Relaxed structures from a DFT study of EtSH adsorbed on bare NiO(100)

They can include metastable forms and reference structures, such as a clean host or a free molecule. Learned potentials proposed many of the starting structures, and made any amorphous part.

A slab (C2H6Ni48O48S), relaxed in r2SCAN+rVV10 with the first 32 atoms held:
105
Lattice="11.7369 0 0 0 11.7369 0 0 0 25" pbc="T T F"
O 1.479 1.464 5
O 4.413 1.464 5
O 7.348 1.464 5
O 10.282 1.464 5
Ni 0.016 2.931 5.016
Ni 2.951 2.931 5.016
Ni 5.885 2.931 5.016
Ni 8.819 2.931 5.016
O 1.479 4.398 5
O 4.413 4.398 5
O 7.348 4.398 5
O 10.282 4.398 5
Ni 0.016 5.865 5.016
Ni 2.951 5.865 5.016
Ni 5.885 5.865 5.016
Ni 8.819 5.865 5.016
O 1.479 7.332 5
O 4.413 7.332 5
O 7.348 7.332 5
O 10.282 7.332 5
Ni 0.016 8.799 5.016
Ni 2.951 8.799 5.016
Ni 5.885 8.799 5.016
Ni 8.819 8.799 5.016
O 1.479 10.266 5
O 4.413 10.266 5
O 7.348 10.266 5
O 10.282 10.266 5
Ni 0.016 11.733 5.016
Ni 2.951 11.733 5.016
Ni 5.885 11.733 5.016
Ni 8.819 11.733 5.016
Ni 1.459 1.459 7.061
Ni 4.397 1.463 7.057
Ni 7.333 1.464 7.058
Ni 10.272 1.459 7.059
O 2.934 2.933 7.055
O 5.866 2.931 7.059
O 8.796 2.934 7.054
O 11.733 2.936 7.058
Ni 1.465 4.398 7.057
Ni 4.399 4.399 7.058
Ni 7.331 4.399 7.058
Ni 10.266 4.398 7.058
O 2.932 5.865 7.059
O 5.865 5.865 7.059
O 8.799 5.865 7.059
O 11.733 5.865 7.058
Ni 1.464 7.332 7.057
Ni 4.398 7.332 7.058
Ni 7.332 7.332 7.058
Ni 10.266 7.332 7.058
O 2.933 8.797 7.056
O 5.866 8.799 7.059
O 8.797 8.797 7.056
O 11.733 8.795 7.057
Ni 1.458 10.271 7.062
Ni 4.397 10.266 7.058
Ni 7.332 10.265 7.058
Ni 10.271 10.27 7.063
O 2.934 11.733 7.058
O 5.866 11.733 7.058
O 8.796 11.732 7.056
O 11.73 11.733 7.087
O 1.474 1.486 9.104
O 4.387 1.463 9.119
O 7.316 1.462 9.121
O 10.228 1.485 9.102
Ni 2.919 2.934 9.094
Ni 5.845 2.93 9.1
Ni 8.773 2.936 9.092
Ni 11.712 2.934 9.093
O 1.45 4.402 9.119
O 4.385 4.399 9.12
O 7.315 4.399 9.121
O 10.25 4.401 9.122
Ni 2.912 5.866 9.1
Ni 5.845 5.865 9.101
Ni 8.778 5.866 9.1
Ni 11.714 5.865 9.099
O 1.447 7.328 9.118
O 4.384 7.33 9.12
O 7.315 7.33 9.12
O 10.252 7.328 9.121
Ni 2.915 8.796 9.098
Ni 5.844 8.799 9.101
Ni 8.775 8.795 9.096
Ni 11.715 8.795 9.091
O 1.469 10.242 9.107
O 10.23 10.244 9.115
O 4.386 10.267 9.118
O 7.314 10.268 9.12
Ni 2.913 11.732 9.096
Ni 5.845 11.733 9.099
Ni 8.778 11.731 9.089
Ni 11.725 0 9.229
H 0.585 2.744 11.262
H 10.065 1.564 11.482
S 0.07 11.667 11.599
H 10.812 10.769 11.735
C 10.883 1.397 12.184
C 0.083 2.589 12.225
H 11.264 3.496 12.464
H 0.872 2.454 12.968
H 10.487 1.172 13.174

A slab (C2H6Ni48O48S), relaxed in r2SCAN+rVV10 with the first 32 atoms held:
105
Lattice="11.7369 0 0 0 11.7369 0 0 0 25" pbc="T T F"
O 1.479 1.464 5
O 4.413 1.464 5
O 7.348 1.464 5
O 10.282 1.464 5
Ni 0.016 2.931 5.016
Ni 2.951 2.931 5.016
Ni 5.885 2.931 5.016
Ni 8.819 2.931 5.016
O 1.479 4.398 5
O 4.413 4.398 5
O 7.348 4.398 5
O 10.282 4.398 5
Ni 0.016 5.865 5.016
Ni 2.951 5.865 5.016
Ni 5.885 5.865 5.016
Ni 8.819 5.865 5.016
O 1.479 7.332 5
O 4.413 7.332 5
O 7.348 7.332 5
O 10.282 7.332 5
Ni 0.016 8.799 5.016
Ni 2.951 8.799 5.016
Ni 5.885 8.799 5.016
Ni 8.819 8.799 5.016
O 1.479 10.266 5
O 4.413 10.266 5
O 7.348 10.266 5
O 10.282 10.266 5
Ni 0.016 11.733 5.016
Ni 2.951 11.733 5.016
Ni 5.885 11.733 5.016
Ni 8.819 11.733 5.016
Ni 1.458 1.459 7.064
Ni 4.398 1.465 7.057
Ni 7.332 1.465 7.057
Ni 10.27 1.46 7.059
O 2.933 2.932 7.057
O 5.864 2.932 7.059
O 8.795 2.935 7.055
O 11.735 2.934 7.059
Ni 1.464 4.397 7.058
Ni 4.398 4.398 7.058
Ni 7.331 4.398 7.058
Ni 10.266 4.397 7.058
O 2.932 5.865 7.059
O 5.865 5.865 7.059
O 8.799 5.865 7.059
O 11.733 5.865 7.058
Ni 1.464 7.332 7.057
Ni 4.398 7.331 7.058
Ni 7.331 7.331 7.058
Ni 10.265 7.332 7.058
O 2.934 8.797 7.055
O 5.865 8.799 7.059
O 8.797 8.797 7.055
O 11.733 8.795 7.059
Ni 1.459 10.271 7.062
Ni 4.398 10.266 7.057
Ni 7.332 10.266 7.058
Ni 10.271 10.271 7.06
O 2.934 11.734 7.056
O 5.865 11.733 7.058
O 8.794 11.732 7.054
O 11.731 11.733 7.088
Ni 8.776 0.002 9.087
O 1.472 1.485 9.116
O 4.386 1.463 9.119
O 7.312 1.463 9.118
O 10.226 1.485 9.099
Ni 2.914 2.935 9.098
Ni 5.845 2.932 9.1
Ni 8.777 2.934 9.097
Ni 11.711 2.931 9.098
O 1.446 4.401 9.119
O 4.384 4.4 9.12
O 7.314 4.4 9.12
O 10.252 4.402 9.118
Ni 2.911 5.864 9.1
Ni 5.845 5.864 9.101
Ni 8.778 5.863 9.1
Ni 11.713 5.864 9.099
O 1.448 7.329 9.119
O 4.384 7.33 9.121
O 7.315 7.331 9.121
O 10.249 7.329 9.122
Ni 2.917 8.795 9.093
Ni 5.845 8.799 9.1
Ni 8.773 8.794 9.092
Ni 11.71 8.797 9.094
O 1.475 10.248 9.106
O 10.228 10.247 9.108
O 4.387 10.267 9.12
O 7.315 10.268 9.122
Ni 2.916 11.734 9.089
Ni 5.846 11.734 9.099
Ni 11.722 11.733 9.23
H 0.521 9.053 11.208
H 10.024 10.276 11.547
S 11.696 0.174 11.589
H 1.22 11.565 11.909
C 0.033 9.172 12.183
C 10.879 10.398 12.215
H 11.19 8.271 12.391
H 0.835 9.245 12.921
H 10.518 10.603 13.223

A slab (C2H6Ni48O48S), relaxed in r2SCAN+rVV10 with the first 32 atoms held:
105
Lattice="11.7369 0 0 0 11.7369 0 0 0 25" pbc="T T F"
O 1.479 1.464 5
O 4.413 1.464 5
O 7.348 1.464 5
O 10.282 1.464 5
Ni 0.016 2.931 5.016
Ni 2.951 2.931 5.016
Ni 5.885 2.931 5.016
Ni 8.819 2.931 5.016
O 1.479 4.398 5
O 4.413 4.398 5
O 7.348 4.398 5
O 10.282 4.398 5
Ni 0.016 5.865 5.016
Ni 2.951 5.865 5.016
Ni 5.885 5.865 5.016
Ni 8.819 5.865 5.016
O 1.479 7.332 5
O 4.413 7.332 5
O 7.348 7.332 5
O 10.282 7.332 5
Ni 0.016 8.799 5.016
Ni 2.951 8.799 5.016
Ni 5.885 8.799 5.016
Ni 8.819 8.799 5.016
O 1.479 10.266 5
O 4.413 10.266 5
O 7.348 10.266 5
O 10.282 10.266 5
Ni 0.016 11.733 5.016
Ni 2.951 11.733 5.016
Ni 5.885 11.733 5.016
Ni 8.819 11.733 5.016
Ni 1.469 1.468 7.058
Ni 4.393 1.468 7.062
Ni 7.331 1.464 7.057
Ni 10.266 1.464 7.058
O 2.927 2.931 7.087
O 5.868 2.931 7.058
O 8.8 2.931 7.058
O 11.73 2.932 7.056
Ni 1.468 4.394 7.062
Ni 4.392 4.393 7.063
Ni 7.331 4.398 7.058
Ni 10.266 4.399 7.058
O 2.93 5.869 7.057
O 5.867 5.867 7.056
O 8.799 5.865 7.059
O 11.731 5.868 7.056
Ni 1.463 7.332 7.058
Ni 4.398 7.332 7.057
Ni 7.332 7.332 7.058
Ni 10.265 7.332 7.058
O 2.93 8.799 7.058
O 5.866 8.799 7.059
O 8.799 8.799 7.059
O 11.733 8.799 7.059
Ni 1.462 10.266 7.057
Ni 4.399 10.266 7.058
Ni 7.333 10.266 7.058
Ni 10.265 10.265 7.058
O 2.931 11.728 7.058
O 5.868 11.731 7.055
O 8.8 11.733 7.059
O 11.73 11.73 7.054
O 1.424 1.442 9.1
O 4.407 1.441 9.105
O 7.321 1.464 9.119
O 10.25 1.465 9.121
Ni 5.846 2.932 9.097
Ni 8.778 2.931 9.1
Ni 11.711 2.934 9.088
O 1.427 4.42 9.115
O 4.402 4.422 9.109
O 7.32 4.397 9.118
O 10.248 4.397 9.12
Ni 2.912 5.869 9.091
Ni 5.848 5.868 9.098
Ni 8.778 5.865 9.101
Ni 11.709 5.869 9.096
O 1.449 7.336 9.12
O 4.381 7.336 9.118
O 7.318 7.334 9.12
O 10.249 7.334 9.12
Ni 2.911 8.799 9.099
Ni 5.846 8.798 9.1
Ni 8.778 8.799 9.101
Ni 11.712 8.798 9.1
O 1.446 10.263 9.122
O 4.383 10.262 9.119
O 7.319 10.264 9.12
O 10.249 10.265 9.121
Ni 2.908 11.73 9.093
Ni 5.852 11.73 9.094
Ni 8.778 11.734 9.1
Ni 11.706 11.728 9.091
Ni 2.921 2.927 9.229
H 3.476 0.177 11.258
H 1.228 1.383 11.472
S 2.994 2.992 11.601
H 2.01 3.902 11.732
C 2.965 0.33 12.217
C 2.045 1.537 12.177
H 2.392 11.166 12.439
H 3.746 0.446 12.97
H 1.649 1.764 13.167

A slab (C2H6Ni48O48S), relaxed in r2SCAN+rVV10 with the first 32 atoms held:
105
Lattice="11.7369 0 0 0 11.7369 0 0 0 25" pbc="T T F"
O 1.479 1.464 5
O 4.413 1.464 5
O 7.348 1.464 5
O 10.282 1.464 5
Ni 0.016 2.931 5.016
Ni 2.951 2.931 5.016
Ni 5.885 2.931 5.016
Ni 8.819 2.931 5.016
O 1.479 4.398 5
O 4.413 4.398 5
O 7.348 4.398 5
O 10.282 4.398 5
Ni 0.016 5.865 5.016
Ni 2.951 5.865 5.016
Ni 5.885 5.865 5.016
Ni 8.819 5.865 5.016
O 1.479 7.332 5
O 4.413 7.332 5
O 7.348 7.332 5
O 10.282 7.332 5
Ni 0.016 8.799 5.016
Ni 2.951 8.799 5.016
Ni 5.885 8.799 5.016
Ni 8.819 8.799 5.016
O 1.479 10.266 5
O 4.413 10.266 5
O 7.348 10.266 5
O 10.282 10.266 5
Ni 0.016 11.733 5.016
Ni 2.951 11.733 5.016
Ni 5.885 11.733 5.016
Ni 8.819 11.733 5.016
Ni 1.458 1.458 7.062
Ni 4.398 1.464 7.057
Ni 7.333 1.464 7.058
Ni 10.271 1.458 7.059
O 2.933 2.933 7.055
O 5.865 2.931 7.059
O 8.797 2.934 7.055
O 11.735 2.935 7.056
Ni 1.465 4.398 7.058
Ni 4.399 4.399 7.058
Ni 7.331 4.399 7.058
Ni 10.265 4.398 7.057
O 2.931 5.865 7.06
O 5.865 5.865 7.059
O 8.799 5.864 7.059
O 11.734 5.864 7.058
Ni 1.464 7.332 7.058
Ni 4.398 7.332 7.058
Ni 7.332 7.332 7.058
Ni 10.266 7.332 7.058
O 2.933 8.798 7.056
O 5.864 8.799 7.059
O 8.796 8.795 7.055
O 11.735 8.795 7.058
Ni 1.458 10.271 7.065
Ni 4.398 10.266 7.057
Ni 7.333 10.265 7.058
Ni 10.271 10.27 7.06
O 2.934 11.733 7.056
O 5.865 11.734 7.058
O 8.795 11.734 7.056
O 11.731 11.733 7.087
O 1.473 1.485 9.108
O 4.387 1.463 9.12
O 7.316 1.463 9.121
O 10.232 1.485 9.102
Ni 2.918 2.936 9.094
Ni 5.846 2.931 9.101
Ni 8.773 2.936 9.093
Ni 11.711 2.935 9.086
O 1.447 4.399 9.123
O 4.384 4.4 9.121
O 7.315 4.4 9.12
O 10.251 4.4 9.121
Ni 2.911 5.866 9.101
Ni 5.845 5.866 9.102
Ni 8.779 5.867 9.101
Ni 11.713 5.866 9.1
O 1.447 7.329 9.12
O 4.384 7.331 9.12
O 7.315 7.33 9.12
O 10.252 7.328 9.118
Ni 2.915 8.795 9.097
Ni 5.846 8.799 9.101
Ni 8.777 8.797 9.098
Ni 11.71 8.797 9.095
O 1.471 10.246 9.117
O 10.229 10.244 9.1
O 4.386 10.268 9.12
O 7.314 10.268 9.118
Ni 2.916 11.735 9.088
Ni 5.848 11.733 9.099
Ni 8.781 11.73 9.093
Ni 11.716 11.733 9.231
H 0.672 2.225 11.397
H 9.868 2.1 11.459
S 0.024 11.667 11.606
H 1.333 11.372 11.704
C 0.123 1.669 12.163
C 10.457 2.209 12.373
H 10.503 3.27 12.623
H 0.701 1.69 13.088
H 9.948 1.683 13.181
